Simulation summary

Compound; Functional; Remark; Result
Fm-3m TiN(100) on Fm-3m CaSe(100); r2SCAN+rVV10; this method failed a lab check: work of separation; work of separation W_sep 0.52 J/m²
orthorhombic TlI(010) on top of cubic ZnS(110); r2SCAN+rVV10; -; "work of separation W_sep 0.34 J/m²; smallest cross-interface atomic separation 2.85 angstrom; interfacial dipole shift -0.87 eV"
amorphous Ta0.6La0.4O2.1 on GaN; r2SCAN with hybrid band edges; "a learned potential made the glass; this method failed a lab check: barrier for electrons"; barrier height for electrons going from GaN to Ta0.6La0.4O2.1 1.699 eV
NiZn on AlN(0001); r2SCAN with HSE06 band edges; this method failed its lab check; "ΦBn 2.21 eV; ΦBp 3.40 eV"